Simulation summary

compound & symmetry & functional & remark & CBM effective mass [m0] \\
\hline
Tl$_2$InH$_3$F$_6$ & C2/m, No. 12 & LDA & - & 0.54 \\
CuAgSO4 & I-4 & PBEsol & doubtful: the gap is so narrow that the bands may be inverted & 0.54 \\
Sr3Ca3Ga4As8 & C2 & PBEsol & - & 0.32 \\
Li$_2$ZnSiS$_4$ & I$\bar{4}$2m, No. 121 & WC & - & 0.27 \\
Ba$_2$MgCdZn$_2$Se$_6$ & C2/m, No. 12 & PBEsol & - & 0.38 \\
LiZrPtIn & F$\bar{4}$3m, No. 216 & vdW-DF3-opt2 & - & 1.36 \\
KHgBiF$_6$ & P$\bar{6}$, No. 174 & PBEsol & doubtful & 2.34 \\
ScSnSbTe$_4$ & R3m, No. 160 & SCAN+rVV10 & - & 0.21 \\